DFT-PBEsol run on Cu3SeF8 (space group C222, orthorhombic), at the lattice parameters of Cu3TeF8 finished: magnetic moment per atom = 0.08 μB per atom